Computed values

An In atom (bonded to 6 O; 3.95 Å from the defect) at an O vacancy holding one H (charge -1; as H on metal; the missing O was bonded to 1 In and 2 Ga; nearest metals Ga at 1.3 Å, Ga at 2.0 Å, In at 2.2 Å, Ga at 3.5 Å and Ga at 3.6 Å) in non-crystalline In-Ga oxide of metal composition In:Ga = 1:5 was studied in r2SCAN (remark: such values missed their lab check, which had only other elements; a learned potential made the glass; metals trap two of the electrons, and in HSE06 such forms are almost never as stable as charge +1), where its ¹¹⁵In C_Q equals 250 MHz and its EFG asymmetry parameter η equals 0.73.